Simulation summary

| Compound | System | Method | Remark | Result |
|---|---|---|---|---|
| amorphous InGaZnO4 of low density (5.53 g/cm³) | O atom (bonded to 2 In, 1 Ga and 1 Zn; 3.58 Å from the defect) at interstitial H (charge -1; as a hydroxyl; nearest metals Zn at 2.4 Å, Ga at 2.5 Å, In at 2.5 Å, In at 2.8 Å and Ga at 3.2 Å) | HSE06 on r2SCAN geometries | such values missed their lab check; a learned potential made the glass; metals trap two of the electrons, and in HSE06 such forms are almost never as stable as charge +1; includes a lasting rearrangement of the glass; the sign means little, as η is near 1 | quadrupole coupling C_Q of ¹⁷O -2.22 MHz |
| amorphous In-Ga-Zn-O (In:Ga:Zn = 3:1:1) | O atom (bonded to 3 In and 1 Zn at 1.98 to 2.27 Å), pristine structure from quench run 4 | r2SCAN | such values missed their lab check; a learned potential made the glass | quadrupole coupling C_Q of ¹⁷O 1.77 MHz; field-gradient asymmetry η 0.79 |
| amorphous In-Ga-Zn-O (In:Ga:Zn = 1:2:1) | O atom (bonded to 1 In and 2 Ga; to 2 In and 2 Ga without the defect; 2.70 Å from the defect) at interstitial H (charge -1; as a hydroxyl; nearest metals Ga at 2.3 Å, In at 2.5 Å, Ga at 2.6 Å, In at 2.8 Å and Ga at 2.9 Å) | LAK on r2SCAN geometries | such values missed their lab check; a learned potential made the glass; it may ionize in a larger cell; metals trap two of the electrons, and in HSE06 such forms are almost never as stable as charge +1; includes a lasting rearrangement of the glass | quadrupole coupling C_Q of ¹⁷O 4.71 MHz |
| amorphous Ga-Zn oxide (Ga:Zn = 2:1) | O atom (bonded to 2 Ga and 2 Zn at 1.90 to 2.09 Å), defect-free, quenched sample 1 | HSE06 on r2SCAN geometries | such values missed their lab check; a learned potential made the glass | quadrupole coupling C_Q of ¹⁷O 3.09 MHz |
| a-In-Ga-O (cation ratio In:Ga = 3:1) | O atom (bonded to 3 In; to 4 In without the defect; 2.87 Å from the defect) at interstitial H (charge -1; as a hydroxyl; nearest metals In at 2.6 Å, In at 2.7 Å, In at 2.8 Å, In at 2.9 Å and In at 3.1 Å) | r2SCAN | such values missed their lab check; a learned potential made the glass; it may ionize in a larger cell; metals trap two of the electrons, and in HSE06 such forms are almost never as stable as charge +1 | quadrupole coupling C_Q of ¹⁷O 4.77 MHz; field-gradient asymmetry η 0.29 |
| amorphous In-Ga-Zn-O (In:Ga:Zn = 4:1:1) | O atom (neighbours Ga at 1.96 Å (which has 4 O), Zn at 2.01 Å (4 O), In at 2.05 Å (4 O); 1.81 Å from the defect) at an O vacancy (charge +2; the missing O was bonded to 3 In and 1 Ga; nearest metals Ga at 1.6 Å, In at 2.1 Å, In at 2.5 Å, In at 2.8 Å and In at 3.3 Å) | r2SCAN | such values missed their lab check; a learned potential made the glass | quadrupole coupling C_Q of ¹⁷O 4.33 MHz; field-gradient asymmetry η 0.60 |
| a-Ga-Zn-O (cation ratio Ga:Zn = 1:5) | O atom (bonded to 2 Ga and 1 Zn; to 2 Ga and 2 Zn without the defect; 2.71 Å from the defect) at an O vacancy holding two H (charge 0; as two H on metals; the missing O was bonded to 2 Ga and 1 Zn; nearest metals Ga at 1.7 Å, Zn at 1.9 Å, Ga at 2.9 Å, Zn at 3.4 Å and Zn at 3.6 Å) | LAK on r2SCAN geometries | such values missed their lab check; a learned potential made the glass; includes a lasting rearrangement of the glass | quadrupole coupling C_Q of ¹⁷O 5.48 MHz |
| amorphous In-Ga oxide (In:Ga = 1:2) | O atom (bonded to 3 Ga; 3.96 Å from the defect) at interstitial H (charge +1; as a hydroxyl; nearest metals Ga at 2.4 Å, Ga at 2.5 Å, In at 2.6 Å, In at 2.9 Å and In at 3.1 Å) | r2SCAN | such values missed their lab check; a learned potential made the glass | quadrupole coupling C_Q of ¹⁷O 6.39 MHz; field-gradient asymmetry η 0.26 |
| Ga2O3 with an amorphous structure | O atom (bonded to 3 Ga; 3.53 Å from the defect) at an O vacancy (charge +2; the missing O was bonded to 3 Ga; nearest metals Ga at 2.3 Å, Ga at 2.4 Å, Ga at 2.7 Å, Ga at 3.0 Å and Ga at 3.3 Å) | r2SCAN | such values missed their lab check; a learned potential made the glass | quadrupole coupling C_Q of ¹⁷O 6.01 MHz; field-gradient asymmetry η 0.39 |
| a-In-Zn-O (cation ratio In:Zn = 5:1) | O atom (bonded to 4 In; 3.37 Å from the defect) at an O vacancy holding two H (charge +2; as one H on metal and a hydroxyl; the missing O was bonded to 3 In; nearest metals In at 2.1 Å, In at 2.1 Å, In at 2.3 Å, In at 3.4 Å and In at 3.6 Å) | LAK on r2SCAN geometries | such values missed their lab check; a learned potential made the glass; includes a lasting rearrangement of the glass | quadrupole coupling C_Q of ¹⁷O -2.71 MHz |
| amorphous In-Ga-Zn-O (In:Ga:Zn = 2:3:1) | O atom (bonded to 1 In and 2 Ga; 2.48 Å from the defect) at an O vacancy (charge 0; the missing O was bonded to 2 In and 1 Ga; nearest metals In at 2.2 Å, In at 2.3 Å, Ga at 2.9 Å, In at 3.0 Å and Zn at 3.4 Å) | LAK on r2SCAN geometries | such values missed their lab check; a learned potential made the glass; it may ionize in a larger cell | quadrupole coupling C_Q of ¹⁷O 5.62 MHz |
| amorphous In-Ga-Zn-O (In:Ga:Zn = 3:1:2) | O atom (bonded to 3 In and 1 Zn; 3.41 Å from the defect) at interstitial H (charge +1; as a hydroxyl; nearest metals Zn at 2.4 Å, In at 2.5 Å, Ga at 2.6 Å, Ga at 2.9 Å and In at 2.9 Å) | LAK on r2SCAN geometries | such values missed their lab check; a learned potential made the glass; includes a lasting rearrangement of the glass | quadrupole coupling C_Q of ¹⁷O -2.88 MHz |